Computed values

Crystal  Case  Functional  Remark  Result
α-cristobalite SiO$_2$(101) surface with a single-silanol density of 4.9 nm⁻²  reaction O-AlMe(OiPr)* + O3 → O-Al(OiPr)(OOOMe)* (oxidant's insertion; following O-H* + AlMe2(OiPr) → O-AlMe(OiPr)* + CH4; the grafted Al is bonded to one O and one OH of the surface), lateral cell area of 1.63 nm²  r2SCAN+rVV10  not checked against measurements; a barrierless path may exist; a lower path may exist; one determinant describes ozone poorly  activation barrier (from the adsorbed state) 0.07 eV; transition-state energy (relative to the separated reactants) -0.25 eV; reverse barrier 3.25 eV; overall barrier (largest rise from any state to a later one) 0.07 eV
Si(110), with one H on each top Si atom  etch step (*Si)(*SiH)2SiF + HCl(g) → (*Si)(*SiH)SiClF + *SiH2 (HCl breaking the Si-Si chain bond), 1.25 nm² cell  HSE06-D3(BJ)//r2SCAN+rVV10 with a CCSD(T) cluster correction  r2SCAN+rVV10 missed its lab check on barriers  activation barrier (from the adsorbed state) 2.05 eV; transition-state energy (relative to the separated reactants) 1.84 eV; reverse barrier 1.71 eV